First-principles data

formula; case; theory; remark; initial-state chemical shift of the Zn 1s binding energy from its mean in the defect-free film [eV]; Zn 1s BE shift (initial state only, same atom, defective minus pristine) [eV]
low-density a-InGaZnO4 model with ρ = 4.75 g·cm⁻³; "Zn atom (bonded to 4 O; 2.66 Å from the defect) at interstitial H (charge +1; as a hydroxyl; nearest metals Zn at 2.3 Å, Zn at 2.4 Å, In at 2.6 Å, Zn at 2.7 Å and Ga at 2.9 Å)"; r2SCAN; "not checked against measurements; a learned potential made the glass; without the cell's charged background, about 0.2 eV higher per unit of positive charge; with the core hole its sign may differ"; 0.20; 0.51